Calculated properties

PBEsol+D3(BJ) run on MgCdZn2Se4 (P-42m) finished: calculated E_g (direct) = 1.218 eV
hybrid DFT (HSE06) run on NbCsNa2O4 (I-42m), using the Na2TlNbO4 cell parameters finished: calculated E_g (direct) = 5.636 eV